First-principles data

Calculations on Co at the (10-13)[1-210] symmetric tilt grain boundary in hcp Ru (one solute atom per 0.67 nm²) with PBEsol (remark: only its sign in r2SCAN was checked against measurements) yield a solute-induced change in the work of separation per solute atom in the Rice-Wang model, solute staying where cleavage leaves it (negative = embrittling) of -0.12 eV.

Calculations on the gas-phase dissociative ionization e⁻ + ZnEt(vinyl) → Zn(vinyl) + C2H5⁺ + 2 e⁻ with CCSD(T)//ωB97X-D3(BJ) (remark: not checked against measurements) yield a thermodynamic threshold (T = 0 K) of 11.12 eV.

Calculations on an O atom (bonded to 1 In, 1 Ga and 1 Zn at 1.85 to 2.16 Å) in a-InGaZnO4 (low density, 4.75 g/cc) (defect-free, melt-quenched sample 2) with LAK on r2SCAN geometries (remark: such values missed their lab check; a learned potential made the glass) yield a ¹⁷O quadrupolar coupling constant C_Q of 4.62 MHz.

With transition-state theory on PBEsol with r2SCAN+rVV10's prefactor, we obtain for a single carbon adatom on a bare GaN(10-10) surface (remark: the same calculation in r2SCAN+rVV10 missed its lab check on barriers; the adatom is metastable, as it's lower once it enters or rearranges the surface; the prefactor is assumed, and may be tenfold off) a single-path hopping rate in the most favorable direction at 25 °C of 1e-27 s⁻¹, a single-path hopping rate in the most favorable direction at 100 °C of 9.9e-20 s⁻¹, a single-path hopping rate in the most favorable direction at 250 °C of 1.3e-10 s⁻¹ and a single-path hopping rate in the most favorable direction at 400 °C of 1.5e-05 s⁻¹.

With transition-state theory on r2SCAN+rVV10, we obtain for tricarbonyl(trimethylenemethane)ruthenium adsorbed on a full inhibitor layer of trimethoxy(propyl)silane (bound by Si(nPr)(OMe)3 → SiC5H13O2* + CH2O* + ½ H2; 2.0 per nm²), less one molecule per cell, on clean W(110) (in-plane cell area 1.48 nm², pressure of the gas 10 Pa) (remark: not checked against measurements; the adsorbed molecule has taken so much charge that it has all but reacted; the reference layer relaxed to a lower form; with estimated vibrations) a log10 θ_mol,eq (fractional, non-reactive) at 250 °C of 0.0.

With PBE0-D3(BJ)//ωB97X-D3(BJ), we obtain for gaseous FeCp (name: (cyclopentadienyl)iron) (remark: a ground state's spin is unsure) a change in electronic energy from sextet to quartet of 0.39 eV.

With transition-state theory on ωB97M-V//r2SCAN+rVV10, we obtain for tetrakis(dimethylamido)hafnium adsorbed on a full inhibitor layer of HCOOH (bound by HCOOH + OH* → CHO2* + H2O; 4.1 per nm²), less one molecule per cell, on a-SiO2 with an OH site density of 4.1 sites/nm² (in-plane cell area 1.45 nm², pressure of the gas 10 Pa) (remark: not checked against measurements; one patch of a glass that a learned potential made; the slab has a lower form; with estimated vibrations) a log10 θ_mol,eq (fractional, non-reactive) at 250 °C of -7.9.

With r2SCAN + dilute-defect thermodynamics, we obtain for Al3Zr (No. 139) (D0_23 structure, 0.2 at.% excess Zr) (remark: this method missed its lab check on diffusion in compounds) an effective Ea of diffusion by the Al vacancy mechanism at 300 °C, basal plane, sum of formation and migration energies of 2.17 eV, an effective Ea of diffusion by the Zr vacancy mechanism at 300 °C, basal plane, sum of formation and migration energies of 6.49 eV, an Arrhenius activation energy of D⊥c for the Zr antisite-vacancy pair at 300 °C, including defect formation and migration of 2.35 eV, a basal-plane apparent activation energy for diffusion by the Al interstitial mechanism at 300 °C, formation plus migration of 3.31 eV and a basal-plane apparent activation energy for diffusion by the Zr interstitial mechanism at 300 °C, formation plus migration of 4.37 eV.

With ωB97M-V//r2SCAN+rVV10, we obtain for the reaction O-H* + SiMe3(NEt2) → O-SiMe3* + HNEt2 (first ligand exchange) on hydroxylated (-111) surface of monoclinic HfO2, bearing 2.3 terminal and 2.3 bridging OH groups per square nanometre (surface supercell of 1.31 nm²) (remark: r2SCAN+rVV10 missed its lab check on barriers; a lower path may exist) an activation barrier from the adsorbed state of 0.78 eV, an ETS relative to separated reactants of -0.32 eV, a reverse activation energy from the adsorbed products of 1.12 eV and an overall energy barrier including desorption (largest rise from any state to a later one) of 0.78 eV.

With HSE06 (partly with r2SCAN force constants) + T-matrix and Boltzmann transport, we obtain for a Mo_Al center in AlN (q = +3, without phonon-carrier scattering, orientational average) (remark: the same calculation in r2SCAN missed its lab check on dopants that give free carriers; the defect's scattering is probably a little low; from a small supercell, whose images affect the defect strongly) a 300 K lattice thermal conductivity at a defect density of 1E17 cm-3 of 339 W m-1 K-1, a 300 K lattice thermal conductivity at a defect density of 1E18 cm-3 of 328 W m-1 K-1, a lattice thermal conductivity at 300 K for a defect concentration of 1 × 10¹⁹ cm⁻³ of 261 W m-1 K-1, a κL at 300 K with 1 × 10²⁰ defects/cm³ of 120 W m-1 K-1 and a lattice thermal conductivity at 300 K for a defect concentration of 1 × 10²¹ cm⁻³ of 38.7 W m-1 K-1.

Calculations on gaseous CoCp(OH2)⁺ (quartet, cation of: aqua(cyclopentadienyl)cobalt) with B2GP-PLYP-D3(BJ)//ωB97X-D3(BJ) (remark: the doublet is spin-contaminated, so the true gap may differ much) yield an electronic energy of the doublet relative to the quartet of 0.67 eV.

Calculations on a Zn atom (bonded to 4 O; 3.56 Å from the defect) at an O vacancy (charge +2; the missing O was bonded to 4 Zn; nearest metals Zn at 1.9 Å, Zn at 2.3 Å, Zn at 2.3 Å, Zn at 2.6 Å and Zn at 3.1 Å) in a-InZnO (In:Zn = 1:5) with LAK on r2SCAN geometries (remark: such values missed their lab check; a learned potential made the glass) yield a nuclear quadrupole coupling constant C_Q of ⁶⁷Zn of -16.8 MHz.